Crystal	System	Functional	Remark	Result
amorphous Si3N4 slab bearing 4.3 NH2 and 4.3 NH per square nanometer of surface	etch step (*N)SiF3 + HF(g) + NH3(g) → *NH + NH3(g) + SiF4(g) (HF breaking the last Si-N back bond, with NH3 as the proton's relay; once the site has reacted with 2 HF), initial d(Si-F) = 1.58, 1.58, 1.58 Å and d(Si-N) = 1.67 Å at the reacting Si, 1.67 Å bond broken, cell area 1.16 nm²	RPBE//r2SCAN+rVV10	not checked against measurements; one patch of a glass that a learned potential made; one site of one small amorphous model; the surface is metastable, as it has a lower form	coadsorption energy E_coads of both reactant molecules (negative = bound) -0.44 eV
H/Ge(111) at a coverage of one H on every top-layer Ge atom	etch step (*Ge)SiCl3 + HF(g) + H2O(g) → *GeH + H2O(g) + SiCl3F(g) (HF breaking the last Si-Ge back bond, with H2O as the proton's relay), simulation box with 1.25 nm² in-plane area	r2SCAN+rVV10	not checked against measurements	coadsorption energy E_coads of both reactant molecules (negative = bound) -0.82 eV; E_rxn (non-interacting products minus non-interacting reactants) -0.87 eV; energy change on forming the adsorbed products from the separated reactants -1.27 eV; total desorption energy of the two gaseous products 0.40 eV
low-cristobalite SiO2(101) carrying 4.9 single silanol (≡Si–OH) sites per nm²	etch step (*O)3SiF + HCl(g) + NH3(g) → (*O)2SiClF + *OH + NH3(g) (HCl breaking the Si-O back bond, with NH3 as the proton's relay), simulation box with 1.63 nm² in-plane area	HSE06-D3(BJ)//r2SCAN+rVV10 with a ωB97M-V cluster correction	not checked against measurements; a proton is already shared or passed in the adsorbed state	coadsorption energy E_coads of both reactant molecules (negative = bound) -1.93 eV
H/Si(110) at a coverage of one H on every top-layer Si atom	etch step (*Si)Si(OH)3 + H2O(g) + H2O(g) → *SiH + H2O(g) + Si(OH)4(g) (H2O breaking the last Si-Si back bond, with a second H2O as the proton's relay; once the site has reacted with 2 H2O), simulation box with 1.25 nm² in-plane area	r2SCAN+rVV10	not checked against measurements	coadsorption energy E_coads of both reactant molecules (negative = bound) -1.06 eV
OH/H-terminated Si0.5Ge0.5(100) (OH on Si and H on Ge in each dimer, alternating sides of the row)	etch step (*Ge)2(*GeH)Si(OH) + H2O(g) + H2O(g) → (*Ge)2Si(OH)2 + *GeH2 + H2O(g) (H2O breaking the Si-Ge dimer bond, with a second H2O as the proton's relay), cleavage of the 2.46 Å bond of the Si initially coordinated by O at 1.66 Å and Ge at 2.39, 2.39 and 2.46 Å, cell area 1.22 nm²	HSE06-D3(BJ)//r2SCAN+rVV10 with a ωB97M-V cluster correction	not checked against measurements; one random arrangement of the alloy	coadsorption energy E_coads of both reactant molecules (negative = bound) -1.23 eV; E_rxn (non-interacting products minus non-interacting reactants) -1.04 eV; energy change on forming the adsorbed products from the separated reactants -1.33 eV; desorption energy E_des of the volatile product 0.30 eV
a-Si2N2O (1.7 NH2 nm⁻², 3.4 OH nm⁻², 3.4 NH nm⁻²)	etch step (*NH)2(*O)SiF + HF(g) + NH3(g) → (*NH)2SiF2 + *OH + NH3(g) (HF breaking the Si-O back bond, with NH3 as the proton's relay), reactant geometry at the Si center: r(Si-F) = 1.59 Å, r(Si-O) = 1.64 Å, r(Si-N) = 1.69, 1.71 Å, the 1.64 Å bond dissociates, in-plane cell area 1.18 nm²	rev-vdW-DF2//r2SCAN+rVV10	not checked against measurements; a proton is already shared or passed in the adsorbed state; one patch of a glass that a learned potential made; one site of one small amorphous model; the surface is metastable, as it has a lower form	coadsorption energy E_coads of both reactant molecules (negative = bound) -1.57 eV
hydroxylated m-ZrO2(-111) (2.3 terminal OH, 2.3 bridging OH, 2.3 H2O per nm²)	etch step *Zr + *OH + HF(g) + NH3(g) → *Zr-F + H2O(g) + NH3(g) (HF turning OH into H2O, with NH3 as the proton's relay), simulation box with 1.33 nm² in-plane area	r2SCAN+rVV10	not checked against measurements	coadsorption energy E_coads of both reactant molecules (negative = bound) -2.19 eV; E_rxn (non-interacting products minus non-interacting reactants) -0.29 eV; energy of the separated products relative to the separated reactants for the best site found -0.51 eV
fluorinated α-Al2O3(1-102), with 8.2 terminal F and 8.2 bridging F per nm²	etch step *AlF + *O + HF(g) + HF(g) → *AlF-F + *O-H + HF(g), where F is shared with Al (HF splitting its H-F bond over AlF and O, with a second HF as the proton's relay), at a site with one Al that starts bonded to O at 1.83, O at 1.85, O at 1.88, O at 1.94, O at 2.00 and F at 1.93 Å, 1.22 nm² cell	rev-vdW-DF2//r2SCAN+rVV10	not checked against measurements; the surface is metastable, as it has a lower form	coadsorption energy E_coads of both reactant molecules (negative = bound) -1.99 eV